Calculated properties

Within r2SCAN meta-GGA, a Si-for-Ge substitution in Ge6 Ru7 Sc4 (Im-3m, #229) (1 of 12 replaced) is found to have a lattice constant a of 8.100 Å, a mean distance from the doped site to its 5 nearest neighbours of 2.473 Å and a change in volume per atom of -0.377 %.
Within BEEF-vdW, the (100) face of Ge1 Sc5 Te4 (I4/m, #87) (18.2 Å thick) (remark: doubtful: it includes the strain energy of another functional's geometry) is found to have a surface energy of 0.75 J/m2.
Within MS-B86bl, the (110) surface of HfMoN (P4/nmm) (9.0 Å film) is found to have a calculated band gap of 0.00 eV.
The (110) surface of Ta2Mo (I4/mmm) (6.8 Å film) was studied in r2SCAN+SOC (remark: doubtful: it includes the strain energy of another functional's geometry), where its surface energy equals 2.83 J/m2.
Within HSE06 hybrid DFT, the (100) face of aluminium sulphide (C2/m, #12) (22.3 Å thick) is found to have a mean distance to the nearest neighbour of 2.273 Å, a distance between the film's outermost nuclei of 20.28 Å and a shortest distance between two atoms of 2.214 Å.
The (001) face of scandium(III) telluride (Fddd, #70) (6.1 Å thick) was studied in HISS, where its electron affinity equals 3.76 eV.
Al3 As4 In4 Sb3 (Imm2, #44) was studied in HSE06 hybrid DFT, where its calculated widest gap near the Fermi level equals 0.746 eV and its calculated gap between filled and empty levels equals 0.746 eV.
A neutral Zr-on-Bi antisite in Hf3Zr3VBi2 (P31m) (27-atom cell) was studied in r2SCAN meta-GGA (remark: doubtful: the average over energy may be far from the value at the Fermi level itself, and can even change the other way), where its density of states within about 0.4 eV of the Fermi level equals 0.855 states/eV per atom.